rock-salt SSr [Fm-3m] by TPSS => average electron effective mass 0.41 mₑ
C5Si4Sn [R3m], uniaxial strain ε = +3% along [11-20] by GFN1-xTB (tight binding) => average electron effective mass 0.66 mₑ
F3InMn [R3m] by LAK => average electron effective mass 0.43 mₑ
Br6Cs2PbZn [I4/m] by PBE+D3 => average electron effective mass 0.28 mₑ